DFT results

* α-cristobalite SiO₂(101) with 4.9 Q³ silanols/nm², surface O atom (bonded to Si, and to Al of the adsorbate; 0.3 Å below the adsorbate-free surface's top heavy atom) beside the adsorbed product of the step O-AlEt2* + O3 → O-AlEt(OOOEt)* (earlier: AlEt3 monomer binds at O-H and loses Et as C2H6), coverage 0.61 × 10¹⁴ cm⁻²: r2SCAN ΔSCF on r2SCAN+rVV10 geometries (remark: its lab check passed, but had no case like this; the product may have lower forms) core-level O 1s binding energy (from the vacuum level of the adsorbate-free surface, calibrated to one measured line) 536.71 eV, core-level O 1s binding-energy shift (relative to the substrate's own line) -1.26 eV, initial-state part of the O 1s shift (relative to the substrate's own line) -1.12 eV, final-state (screening) part of the O 1s shift (relative to the substrate's own line) -0.14 eV